formula  symmetry  functional  remark  result  observed
Na₂Ba₂V₃F₁₂  R3, no. 146  r2SCAN+U  the magnetic order is undecided  max. atomic moment 2.22 μB; net magnetization 0.12 T; energy of the lowest non-ferromagnetic order relative to the ferromagnetic state -120.3 meV per magnetic atom  -
Pb₂OF₂  P4₂/nmc, no. 137  r2SCAN+rVV10  -  E_f -2.06 eV per atom  -
V₂Co₂GaSb  I4̄2d, no. 122  r2SCAN+rVV10  -  E_f -0.23 eV per atom  -
ZrTeI  R3̄m, no. 166  r2SCAN+rVV10  -  net spin moment 0.30 μB/atom  -
Ag₂MnOF₄  P4/m, no. 83  r2SCAN+U  -  density ρ 5.52 g cm⁻³; ΔE vs. competing phases 83 meV per atom  -
TlAuI2  C2/m  HSE06  -  E_f -0.45 eV per atom  -
Tl₂O₂(CO₃)  Fmm2, no. 42  r2SCAN+rVV10  -  net spin moment 0.00 μB/atom  -
Fe₄As  R3̄m, no. 166  r2SCAN  -  density ρ 8.14 g cm⁻³; ΔE vs. competing phases 45 meV per atom; energy of cohesion 4.31 eV per atom; DOS at the Fermi level 0.50 per eV per atom  -
La₂Co₂Ni₂P₃  I4̄m2, no. 119  r2SCAN  -  atomic volume 16.2 A^3/atom  -
(S₄Br₂)(BBr₃)₂  C2, no. 5  r2SCAN+D4  -  E_f -0.30 eV per atom  -
KPt₂  Fd3̄m, no. 227  PBE  -  E_f -0.19 eV per atom  -
cervantite (SbO₂)  -  r2SCAN+rVV10  -  density ρ 6.62 g cm⁻³; ΔE vs. competing phases -87 meV per atom; energy of cohesion 4.40 eV per atom  density 6.64 g/cm³ (orthorhombic, 298 K); SbO2 (phase not stated): cohesive energy 4.1853 eV per atom (0 K)
SiIF₅  P1, no. 1  r2SCAN+D4  -  atomic volume 19.4 A^3/atom  -
BAsO₃  R3c, no. 161  HSE06  -  calculated energy band gap 5.39 eV  -
Ca₂CoNiSi₆  Amm2, no. 38  r2SCAN  the magnetic order is undecided  net spin moment 0.00 μB/atom  -
CaBe2Sb2  P-3m1  r2SCAN+rVV10  -  E_f -0.40 eV per atom  -